With hybrid DFT (HSE06), we obtain for a silver substitutional on silicon in quartz (SiO₂) (P3₂21) (charge 0, spin 1/2, about C2 symmetry, nucleus: Si with 4 O at 1.61 to 1.65 Å, 1.65 Å from the atom with the most spin, mean of 2 alike) (remark: HSE06, which gave the structure, may spread the hole too far) a Voronoi spin population of the atom of 0.001 electrons, a l = 0 projected spin population in the atom's PAW sphere of -0.002 electrons, an integrated p spin density inside the atomic PAW sphere of -0.003 electrons and an atomic d spin population ρd (PAW sphere) of 0.003 electrons.

With DD-PBE0 on HSE06 geometries, we obtain for O on C's site next to interstitial H in 4H-SiC (P63mc) (4H polytype, charge 0, spin 1/2, on the quasi-cubic site of C, about C1 symmetry, nucleus: Si with 1 H at 1.74 Å and 3 C at 1.86 to 1.89 Å, with the most spin) (remark: this charge is never the stable one) a Voronoi spin population of the atom of 0.286 electrons.

Calculations on a nitrogen monovacancy adjacent to a carbon substitutional on nitrogen in beta-Si₃N₄ (charge +1, spin 1/2, on the N site with 3 Si at a mean 1.74 Å and the N site with 3 Si at a mean 1.74 Å, about C1 symmetry, nucleus: Si with 2 N at 1.74 Å and 1 C at 1.85 Å, 1.85 Å from the atom with the most spin) with DD-PBE0 on HSE06 geometries (remark: this charge is never the stable one) yield a Voronoi spin population of the atom of 0.005 electrons.

Calculations on a titanium substitutional on silicon in sinoite (Si₂N₂O) (charge -1, spin 1/2, about C1 symmetry, nucleus: Ti with 1 O at 1.84 Å and 3 N at 1.95 to 1.97 Å, part of the defect and with the most spin) with PBEsol on HSE06 geometries yield a Voronoi spin population of the atom of 0.819 electrons.

Calculations on an indium substitutional adjacent to a gallium substitutional in Si-I (charge -1, spin 1/2, about C3v symmetry, nucleus: Si with 4 Si at 2.35 to 2.36 Å, 5.78 Å from the atom with the most spin, mean of 3 alike) with hybrid DFT (HSE06) yield a Voronoi spin population of the atom of 0.015 electrons, a l = 0 projected spin population in the atom's PAW sphere of 0.001 electrons and an integrated p spin density inside the atomic PAW sphere of 0.005 electrons.

With PBEsol on HSE06 geometries, we obtain for a silicon substitutional on tin in rutile SnO₂ (charge +1, spin 1/2, about C2v symmetry, nucleus: Sn with 6 O at 2.03 to 2.24 Å, 2.24 Å from the atom with the most spin, mean of 2 alike) a Voronoi spin population of the atom of -0.005 electrons.

Calculations on fluorine in an interstitial position adjacent to a fluorine substitutional on oxygen in InGaZnO₄ (P2/m) (Ga and Zn ordered in rows, charge +2, spin 1, on the O site with 2 Ga and 2 Zn at a mean 1.99 Å, about C1 symmetry, nucleus: F with 1 Ga at 1.84 Å, part of the defect, 5.86 Å from the atom with the most spin) with hybrid DFT (HSE06) (remark: the defect's images may have set the spin's place) yield a Voronoi spin population of the atom of 0.001 electrons and an integrated p spin density inside the atomic PAW sphere of 0.001 electrons.

Calculations on a vacancy of Ga next to a vacancy of P in zinc-blende GaP (F-43m) (charge +1, spin 1/2, about Cs symmetry, nucleus: P with 4 Ga at 2.36 to 2.38 Å, 3.86 Å from the atom with the most spin, mean of 2 alike) with hybrid DFT (HSE06) yield a Voronoi spin population of the atom of 0.043 electrons, a l = 0 projected spin population in the atom's PAW sphere of 0.002 electrons and an integrated p spin density inside the atomic PAW sphere of 0.027 electrons.

With r2SCAN on HSE06 geometries, we obtain for a zinc monovacancy adjacent to a copper substitutional on zinc in B4 ZnO (charge -2, spin 1/2, about Cs symmetry, nucleus: O with 4 Zn at 1.96 to 1.99 Å, 4.87 Å from the atom with the most spin, mean of 2 alike) a Voronoi spin population of the atom of 0.003 electrons.

With hybrid DFT (HSE06), we obtain for a phosphorus substitutional on oxygen in monoclinic HfO₂ (charge 0, spin 1/2, on the O site with 3 Hf at a mean 2.08 Å, about C1 symmetry, nucleus: Hf with 6 O at 2.03 to 2.24 Å and 1 P at 2.75 Å, 2.75 Å from the atom with the most spin) (remark: this charge is never the stable one) a Voronoi spin population of the atom of 0.036 electrons, a l = 0 projected spin population in the atom's PAW sphere of 0.001 electrons, an integrated p spin density inside the atomic PAW sphere of 0.001 electrons and an atomic d spin population ρd (PAW sphere) of 0.022 electrons.

Calculations on a vacancy of O in rutile TiO2 (P42/mnm) (charge +1, spin 1/2, about Cs symmetry, nucleus: Ti with 5 O at 1.75 to 1.98 Å, 2.84 Å from the atom with the most spin) with r2SCAN on HSE06 geometries (remark: the defect's images may have set the spin's place; its structure isn't quite that of the measured centre) yield a Voronoi spin population of the atom of 0.075 electrons.

With hybrid DFT (HSE06), we obtain for hydrogen in an interstitial position adjacent to a hafnium monovacancy in zircon-type HfSiO₄ (charge 0, spin 1/2, about C1 symmetry, nucleus: Hf with 8 O at 2.11 to 2.26 Å, 4.59 Å from the atom with the most spin) (remark: this charge is never the stable one) a Voronoi spin population of the atom of -0.001 electrons and an atomic d spin population ρd (PAW sphere) of -0.001 electrons.

Calculations on a vacancy of O in monoclinic ZrO2 (P21/c) (charge +1, spin 1/2, on the O site with 3 Zr at a mean 2.09 Å, about C1 symmetry, nucleus: Zr with 6 O at 2.04 to 2.26 Å, with the most spin) with r2SCAN on HSE06 geometries yield a Voronoi spin population of the atom of 0.269 electrons.

With hybrid DFT (HSE06), we obtain for an yttrium substitutional on indium in bixbyite In₂O₃ (Ia3̄) (charge +1, spin 1/2, on the In site with 6 O at a mean 2.19 Å, about C2 symmetry, nucleus: Y with 6 O at 2.19 to 2.30 Å, part of the defect, 3.69 Å from the atom with the most spin) a Voronoi spin population of the atom of 0.000 electrons.

Calculations on oxygen in an interstitial position in wurtzite GaN (charge -1, spin 1/2, about Cs symmetry, nucleus: O with 3 Ga at 1.80 to 2.11 Å, part of the defect, 2.1 Å from the atom with the most spin) with r2SCAN on HSE06 geometries (remark: this charge is never the stable one) yield a Voronoi spin population of the atom of 0.264 electrons.

With hybrid DFT (HSE06), we obtain for a silicon monovacancy adjacent to a boron substitutional on silicon in zinc-blende Si₀.₅Ge₀.₅ (an ordered alloy, charge -1, spin 1, about Cs symmetry, nucleus: Si with 4 Ge at 2.40 to 2.43 Å, 5.74 Å from the atom with the most spin, mean of 2 alike) a Voronoi spin population of the atom of 0.059 electrons, a l = 0 projected spin population in the atom's PAW sphere of 0.003 electrons, an integrated p spin density inside the atomic PAW sphere of 0.017 electrons and an atomic d spin population ρd (PAW sphere) of 0.003 electrons.

Calculations on a nitrogen–boron divacancy in c-BN (charge +2, spin 1, about C3v symmetry, nucleus: B with 4 N at 1.53 to 1.58 Å, 1.53 Å from the atom with the most spin, mean of 3 alike) with hybrid DFT (HSE06) yield a Voronoi spin population of the atom of -0.007 electrons, a l = 0 projected spin population in the atom's PAW sphere of -0.004 electrons and an integrated p spin density inside the atomic PAW sphere of -0.011 electrons.